Simulation summary

Crystal & System & Method & Remark & Indium 3d core-level binding energy minus its mean value in the film without defects [eV] \\
\hline
non-crystalline In-Zn oxide of metal composition In:Zn = 2:1 & In atom (neighbours O at 2.08, 2.10, 2.21, 2.22, 2.30 and 2.33 Å; nearest metal Zn at 2.97 Å; 2.53 Å from the defect) at an O vacancy (charge +2; the missing O was bonded to 3 In and 1 Zn; nearest metals In at 2.0 Å, Zn at 2.4 Å, In at 2.5 Å, In at 2.6 Å and Zn at 3.2 Å) & LAK ΔSCF on r2SCAN geometries & not checked against measurements; a learned potential made the glass; without the cell's charged background, about 0.2 eV higher per unit of positive charge & 0.26 \\
amorphous indium gallium zinc oxide with an atomic ratio of In:Ga:Zn = 2:3:1 & In atom (neighbours O at 2.05, 2.07, 2.09 and 2.11 Å; nearest metal Zn at 2.83 Å; 2.69 Å from the defect) at interstitial H (charge +1; as a hydroxyl; nearest metals Ga at 2.3 Å, In at 2.6 Å, In at 2.7 Å, In at 2.9 Å and In at 2.9 Å) & r2SCAN ΔSCF & not checked against measurements; a learned potential made the glass; without the cell's charged background, about 0.2 eV higher per unit of positive charge & 0.06 \\